With TASK, we obtain for an O-vacancy defect near the HfO<sub>2</sub>(100) (orthorhombic)/Al<sub>2</sub>O<sub>3</sub> (amorphous) interface (depth 4.6 Å in o-HfO<sub>2</sub> (from interface 2), 3-fold Hf-coordinated site) (remark: one site in one model; the same calculation in HSE06 missed its lab check) a CTL (+2/+1) relative to the o-HfO<sub>2</sub> VBM of 3.21 eV, a CTL (+1/0) relative to the o-HfO<sub>2</sub> VBM of 3.76 eV and a CTL (0/-2) relative to the o-HfO<sub>2</sub> VBM of 4.93 eV.